Computed values

According to transition-state theory on r²SCAN+rVV10, the reaction TiCl4 → TiCl3* + Cl* (dissociative adsorption) on bare Pt(111) surface (1.07 nm² supercell) (remark: this method missed its lab check on barriers; its electronic state is in doubt) has a log10 of the rate constant of crossing the barrier in s⁻¹ (from the adsorbed state, 100 °C) of 8.8, a log10 of the rate constant of crossing the barrier in s⁻¹ (from the adsorbed state, 200 °C) of 9.7, a log10 of the rate constant of crossing the barrier in s⁻¹ (from the adsorbed state, 300 °C) of 10.3 and a log10 of the rate constant of crossing the barrier in s⁻¹ (from the adsorbed state, 400 °C) of 10.8.
At the r²SCAN level, a Zn atom (bonded to 4 O; 3.97 Å from the defect) at an O vacancy (charge +2; the missing O was bonded to 3 In and 1 Zn; nearest metals Zn at 2.1 Å, In at 2.4 Å, In at 2.5 Å, In at 3.0 Å and Zn at 3.7 Å) in amorphous In-Zn oxide (In:Zn = 2:1) (remark: not checked against measurements; a learned potential made the glass; includes a lasting rearrangement of the glass; without the cell's charged background, about 0.2 eV higher per unit of positive charge; with the core hole its sign may differ) shows an initial-state Zn 1s binding-energy shift (relative to its element's mean in the defect-free film) of -0.28 eV and an initial-state Zn 1s binding-energy shift (relative to the same atom without the defect) of -0.05 eV.
According to r²SCAN+rVV10, wurtzite AlN with Be on 16.7% of the cation sites and Ge on 16.7% of the cation sites (stress-free, one quasi-random Al32Be8Ge8N48 cell, uniform polarization reversal through the layered hexagonal structure) has a volume per cation site (at the transition state) of 19.21 Å³, a c/a ratio (at the transition state) of 1.335 and a computed band gap (at the transition state) of 2.2 eV.
At the RPBE ΔSCF on r²SCAN+rVV10 geometries level, an O atom (bonded to C, and to Cu of the surface) of intact adsorbed acetic acid on pristine Cu(100) (θ = 0.99 nm⁻²) shows a core-level O 1s binding energy (from the Fermi level, calibrated to one measured line) of 532.21 eV.
According to rev-vdW-DF2 with HSE06 band edges, Rh_{Al} in tetragonal ordered In0.5Al0.5P (P-4m2) (Δμi = 0 for all elements, relative to the elemental phases) (remark: a lower state may be missing; not checked against measurements) has a formation energy with Fermi level in mid gap of 2.11 eV and a most stable charge with Fermi level in mid gap of 0.00 e.
According to RPBE//rev-vdW-DF2, the reaction AlF* + H* → Al* + HF* on Al/Ru-terminated RuAl(110) (remark: this method puts whole depositions too far uphill) has a reaction energy (each species adsorbed separately) of 2.33 eV.
According to rev-vdW-DF2, an ordered monolayer of the thiol C8H18S (R-SH → RS* + H*, R = octyl, H* on a surface anion) on bare (100) surface of MgO (4.55 molecules/nm², 2 per cell) (remark: this kind of calculation missed its lab check; such tilts were far too large; protons moved, so the layer isn't quite the equation's product) has a mean tilt of the tails from the surface normal of 36 degrees.
At the B3LYP-D4/C-PCM with no outer waters level, [La(NH2OH)(OH)(H2O)6]²⁺(aq) (square antiprismatic, singlet, ligand bound by 1 amine N, protonated at O on N; ligand, in any protonation state: hydroxylamine) shows a bond length from La to the ligand's amine N of 2.784 Å, a bond length from La to hydroxide of 2.410 Å, a shortest bond length from La to water of 2.647 Å and a longest bond length from La to water of 2.660 Å.
At the PBEsol on HSE06 geometries level, the (Hf_{Al} + La_{Al}) complex in α-Al2O3 (R-3c) (charge +2, spin 1/2, about C1 symmetry, nucleus: O with 4 Al at 1.85 to 1.97 Å, 2.58 Å from the atom with the most spin) shows an isotropic ¹⁷O hyperfine coupling a of -2.27 MHz, an axial ¹⁷O hyperfine coupling b (A∥ = a + 2b) of -6.60 MHz, a quadrupole coupling eQVzz/h of ¹⁷O of 1.86 MHz and a net spin on the atom (in its Voronoi cell) of 0.039 electrons.
According to binary-encounter-Bethe (BEB) theory on G0W0 levels//ωB97X-D3(BJ), gaseous SiH2ClBr (name: bromochlorosilane) (remark: not checked against measurements) has a total electron-impact ionization cross section at 12 eV of 0.187 Å², a total electron-impact ionization cross section at 15 eV of 1.70 Å², a total electron-impact ionization cross section at 20 eV of 4.67 Å², a total electron-impact ionization cross section at 30 eV of 8.48 Å², a total electron-impact ionization cross section at 50 eV of 11.1 Å² and a total electron-impact ionization cross section at 70 eV of 11.3 Å².
At the RPBE level, S at the Σ9 (114)[1-10] symmetric tilt grain boundary in bcc W (1.17 solute atoms per nm²) (remark: the same calculation in r2SCAN missed its lab check) shows a segregation energy from its most stable site in bulk W (negative if bound) (most stable site) of -3.22 eV.
At the r²SCAN+rVV10 level, the band of the antisymmetric N-H stretch of weakly hydrogen-bonded NH2 bonded to Hf (one mode per cell) at the reacting site before the step N-H* + N-Hf(NH2)3* → (N)2Hf(NH2)2* + NH3 (earlier: HfCl4 binds at N-H and loses Cl as HCl, then NH3 replaces the grafted group's Cl with NH2, releasing HCl (three times)) on AlN(10-10) with 1 ML NH2 atop surface Al and 1 ML H atop surface N (one per site) (0.9 nm² surface cell) (remark: rough for a hydrogen-bonded group) shows an anharmonic wavenumber (Morse estimate) of 3376 cm-1.
At the LAK on r²SCAN geometries level, an O atom (bonded to 1 In, 1 Ga and 2 Zn; 2.81 Å from the defect) at an O vacancy (charge +2; the missing O was bonded to 2 In and 1 Zn; nearest metals In at 2.3 Å, In at 2.5 Å, Zn at 2.8 Å, Ga at 2.9 Å and Ga at 3.0 Å) in amorphous In-Ga-Zn oxide (In:Ga:Zn = 2:1:3) (remark: such values missed their lab check; a learned potential made the glass) shows a quadrupole coupling C_Q of ¹⁷O of -2.60 MHz.
At the optB88-vdW//rev-vdW-DF2 level, Co(Me-amd)2 adsorbed on Si-terminated CoSi2(111) precovered with 5.4 CH3 per nm² (1.49 nm² cell, Me-amd: N,N'-dimethylacetamidinate) (remark: the same calculation in rev-vdW-DF2 missed its lab check on clean surfaces; the surface itself rearranges; an adsorbed state may be short-lived) shows an adsorption energy (negative if bound) of -2.96 eV and a change in adsorption energy from the clean surface (positive if weaker) of 1.13 eV.
According to optB88-vdW//rev-vdW-DF2, SiH3Cl* → SiH2Cl* + H* on Si-terminated RhSi(011) (MnP type, b < a < c) with 15.2 F nm⁻² preadsorbed (supercell area of 1.58 nm²) (remark: the same calculation in rev-vdW-DF2 missed its lab check on clean surfaces' barriers; the surface itself rearranges; the layer rearranges into a lower form than its reference; an adsorbed state may be short-lived; the layer has a lower arrangement that the search missed; counts from the reactant's rearranged layer; the top may be too high, as its layer is in a higher form than the reactant's; may include a further rebuilding of the surface; the layer is metastable; a lower path, on which other bonds change too, may exist; only an estimate, as no saddle converged; a reactant or product has no intact minimum) has an activation barrier from the adsorbed reactant of 2.11 eV.
According to r²SCAN+rVV10, the reaction N-H* + Al(OMe)3 → N-Al(OMe)2* + MeOH (first ligand exchange) on NH2/NH-terminated β-Si3N4(0001) (6.0 and 6.0 nm⁻², respectively) (cell area 1.50 nm²) has a computed gap of the thin slab with its surface states (before the step) of 3.70 eV and a computed gap of the thin slab with its surface states (after the step, with any gaseous product gone) of 3.69 eV.
At the PBE0-D3(BJ)//ωB97X-D3(BJ) level, the gas-phase reaction HfCp2Cl2 + SiH(OSiH3)3 → HfHCpCl2 + Si(OSiH3)3(cyclo[CHCHCHCHCH]) (second reactant: a molecular model of a hydride; surface modeled: silica) (remark: not checked against measurements) shows a reaction enthalpy at 298 K of 135.2 kJ/mol.
According to PBE0-D3(BJ)/SMD//B3LYP-D4 with no outer waters, the aqueous conversion of [Mo(C2H4NO2)(H2O)4]²⁺ (octahedral, quartet, ligand bound by 1 amine N and 1 carboxyl O) to [Mo(C2H5NO2)(OH)(H2O)4]²⁺ (octahedral, quartet, ligand bound by 1 carboxyl O, protonated at amine N) (balanced by liquid water; ligand, in any protonation state: glycinate) (remark: not checked against measurements) has a standard Gibbs energy change at 25 °C of 15.2 kJ/mol.
At the r²SCAN-D4/SMD//B3LYP-D4 with no outer waters level, the aqueous equilibrium [Hf(OH)4(H2O)2] + C5H2F6O2 ⇌ [Hf(C5HF6O2)(OH)3(H2O)] + 2 H2O (ligand, in any protonation state: hexafluoroacetylacetonate) (remark: not checked against measurements, and ωB97M-V/SMD's mean absolute error on binding constants is 9.3 log units) shows a log10 of the equilibrium constant at 25 °C of 10.4.
At the r²SCAN on an unrelaxed geometry taken from a crystal level, gaseous Mo(C11H19N2)4 (C11H19N2 has SMILES CC(C)(C)c1cc(C(C)(C)C)[n-]n1) (from the C2/c structure with 2 formula units per primitive unit cell) shows an energy of the S = 0 state relative to the S = 1 state of 64 kJ/mol and an energy of the S = 2 state relative to the S = 1 state of 366 kJ/mol.
According to HSE, Mg on C's site next to N on C's site in C (Fd-3m) (charge 0, spin 1/2, about Cs symmetry, nucleus: C with 4 C at 1.52 to 1.55 Å, 2.3 Å from the atom with the most spin, mean of 2 alike) has a principal ¹³C hyperfine value (smallest in size) of 24.6 MHz, a principal ¹³C hyperfine value (middle in size) of 24.9 MHz, a principal ¹³C hyperfine value (largest in size) of 41.2 MHz and a core-polarization part of the isotropic ¹³C hyperfine coupling of -5.14 MHz.
At the transition-state theory on r²SCAN+rVV10 level, one H2 molecule in non-crystalline GeSe2 (remark: not checked against measurements; a learned potential made the glass; uncertain by an order of magnitude or more; a real film may be far more permeable) shows a log10 of the permeability in mol/(m s Pa) (dilute gas, 25 °C, median over 5 cells) of -19.0, a log10 of the permeability in mol/(m s Pa) (dilute gas, 200 °C, median over 5 cells) of -16.5 and a log10 of the permeability in mol/(m s Pa) (dilute gas, 400 °C, median over 5 cells) of -15.2.
At the rev-vdW-DF2//r²SCAN+rVV10 level, the ligand transfer F* + AlCl(CH3)2 → Cl* + AlF(CH3)2, which hands Cl to a top Mg atom (originally bonded to 5 F) on (110) MgF2 (1.58 nm² supercell) (remark: not checked against measurements) shows an adsorption energy before reaction (negative if bound) of -1.68 eV.
According to RPBE//r²SCAN+rVV10, the reaction AsH2* + H* → AsH* + H2(g) (elimination from an adsorbed fragment; the group's H leaves with the other site's H) at the two atoms of one dimer (Ge-AsH2 and Ge-H) on otherwise H-covered Ge(001)-2×1 (2.56 nm² cell) (remark: not checked against measurements; the path's product lies well above the lowest) has a reverse barrier (from the adsorbed products) of 0.06 eV.
At the optB88-vdW//rev-vdW-DF2 level, the reaction NbCl5* + Si* → NbCl4* + SiCl* on Si-terminated NbSi2(10-12) precovered with 13.7 Si per nm² (supercell area of 1.53 nm²) (remark: the same calculation in rev-vdW-DF2 missed its lab check on clean surfaces' barriers; the layer has a lower arrangement that the search missed; the clean surface was searched harder than the layer) shows an energy of the transition state less that on the clean surface, both relative to the gas of 0.51 eV.
According to HSE, Ag on Si's site in 4H-SiC (P63mc) (4H polytype, charge -1, spin 1, on the hexagonal site of Si, about C3v symmetry, nucleus: Ag with 4 C at 2.13 to 2.15 Å, part of the defect, 2.14 Å from the atom with the most spin) has a net spin on the atom (in its Voronoi cell) of 0.346 electrons, a net s spin on the atom (in its PAW sphere) of -0.007 electrons, a net p spin on the atom (in its PAW sphere) of 0.050 electrons, a net d spin on the atom (in its PAW sphere) of 0.208 electrons and a net f spin on the atom (in its PAW sphere) of 0.002 electrons.
According to GGA-PBEsol, the band of the Hf-Cl stretch of Cl bonded to Hf (the lower in wavenumber of 2 such; one mode per cell) at the reacting site after the step Si-O-H* + HfCl4 → Si-O-HfCl3* + HCl (earlier: SiCl4 binds at O-H and loses Cl as HCl, then H2O replaces the grafted group's Cl with OH, releasing HCl (three times)) on hydroxylated (101) face of α-cristobalite SiO2 with 4.9 OH nm⁻² present as single silanols (1.6 nm² surface cell) (remark: not checked against measurements; the product may have lower forms; less sure, as it couples to atoms that were held; rough, from few k-points) has an infrared intensity (per cell, summed over both in-plane directions) of 8.7 km/mol.
At the PBEsol on HSE06 geometries level, Tc_{Zr} in monoclinic ZrO2 (P21/c) (charge -3, spin 1, about C1 symmetry, nucleus: O with 1 Tc at 1.98 Å and 2 Zr at 1.99 to 2.11 Å, 1.98 Å from the atom with the most spin) (remark: this charge is never the stable one; the ground state is unsure) shows an isotropic ¹⁷O hyperfine coupling a of -1.07 MHz, an axial ¹⁷O hyperfine coupling b (A∥ = a + 2b) of 3.58 MHz, a quadrupole coupling eQVzz/h of ¹⁷O of -1.53 MHz and a net spin on the atom (in its Voronoi cell) of 0.118 electrons.
At the GGA-PBEsol level, randomly placed F atoms on Rh sites in RhAl (Pm-3m) (6.1 per 100 lattice sites, or 12% of the Rh sites) (remark: many defects may have changed form on relaxing) shows a density of states at the Fermi level of 0.21 states/(eV atom).
According to LC-ωPBE-D3(BJ)/SMD//B3LYP-D4, aqueous-phase rupture of the Ge–N linkage in GeF3-NHGe(OH)3, a molecular model of surface-oxidised germanium nitride, by HF together with H3O⁺ (3 more waters included explicitly, 1 mol dm⁻³ etchant with its components already associated, proceeds associatively) (remark: this method missed its lab check; the change with temperature is unreliable; rough, as its top isn't a saddle) has a log10 of the Eyring rate per bond in s⁻¹ (80 °C, 1 mol/L of preassociated etchant) of 5.8.
According to GGA-PBEsol, rock-salt SrO with 2 Mg for Sr in 16 formula units (one quasi-random cell, stress-free, space group Cm, pseudocubic axes a ≤ b ≤ c) (remark: not checked against measurements) has a lattice constant a of 5.029 Å, a lattice constant b of 5.066 Å, a lattice constant c of 5.066 Å, a volume per formula unit of 32.27 Å³ and a largest deviation of a cell angle from 90° of 0.1 degrees.
According to HSE06 on r²SCAN+rVV10 geometries, perovskite BaTiO3 with 1 K at Ba sites and 1 Nb at Ti sites among 8 formula units (one quasirandom arrangement, vanishing stress tensor, sp. gr. Cm) (remark: not checked against measurements) has a computed band gap of 3.6 eV.